Calculated properties

DFT-LDA predicts that Sn (Fm-3m) (remark: doubtful) has a density of states within about 0.4 eV of the Fermi energy of 0.453 states/eV per atom.
HSE gives ZrTiB$_{4}$ (P6/mmm) ((2+2) SL) a density of states within about 0.4 eV of the Fermi energy of 0.098 states/eV per atom.
GGA-PBEsol predicts that CaAl2Ge2 (C2/m) has a density of states within about 0.4 eV of the Fermi energy of 0.132 states/eV per atom.
GGA-PBEsol gives ZrTiO$_{2}$ (P321) a density of states within about 0.4 eV of the Fermi energy of 0.218 states/eV per atom, an arithmetic mean of the Voigt and Reuss shear moduli of 127.4 GPa, a polycrystalline Young's modulus (Hill) of 320.9 GPa, a highest Γ-point phonon frequency of the simulation cell of 597.1 1/cm, an excess enthalpy over a mechanical mixture of P$\bar{6}$2m TiO and P$\bar{6}$2m ZrO of 42.04 meV per atom and a Hill-averaged Poisson ratio of 0.260.
SCAN predicts that ZrTiNi$_{4}$Si$_{4}$ (Cmmm) has a density of states within about 0.4 eV of the Fermi energy of 0.622 states/eV per atom.
GGA-PBEsol predicts that HfV$_{2}$AlIn$_{3}$ (Fmm2) has a density of states within about 0.4 eV of the Fermi energy of 0.622 states/eV per atom, an arithmetic mean of the Voigt and Reuss shear moduli of 57.89 GPa, a polycrystalline Young's modulus (Hill) of 149.9 GPa, a highest Γ-point phonon frequency of the simulation cell of 323.3 1/cm, an excess enthalpy over a mechanical mixture of I4/mmm HfV$_{2}$In$_{4}$ and I4/mmm HfV$_{2}$Al$_{4}$ of 16.29 meV per atom and a Hill-averaged Poisson ratio of 0.294.
r²SCAN predicts that MgLaY (I4mm) has a density of states within about 0.4 eV of the Fermi energy of 1.151 states/eV per atom.
rev-vdW-DF2 predicts that TiIrRhPt (Pmmm) has a density of states within about 0.4 eV of the Fermi energy of 0.544 states/eV per atom.
r²SCAN gives ScCdSn (Cmcm) a density of states within about 0.4 eV of the Fermi energy of 0.449 states/eV per atom and a highest Γ-point phonon frequency of the simulation cell of 197.8 1/cm.
GGA-PBEsol gives Mg$_{4}$NbO$_{5}$ (I4/m) a density of states within about 0.4 eV of the Fermi energy of 0.415 states/eV per atom.
SCAN predicts that TaV$_{2}$N$_{3}$ (P6$_{3}$mc) has a density of states within about 0.4 eV of the Fermi energy of 0.507 states/eV per atom.
GGA-PBEsol gives Ca2Rh3Zn (R-3m) a density of states within about 0.4 eV of the Fermi energy of 0.861 states/eV per atom and a highest Γ-point phonon frequency of the simulation cell of 266.5 1/cm.